Simulation summary

DFT (r2SCAN) predicts that FeSi64 in No. 215 has a calculated bandgap of 0.5 eV.

hybrid DFT (HSE06) gives Rh2Cu2Zn2Ge in I4/mmm a calculated bandgap of 0.0 eV.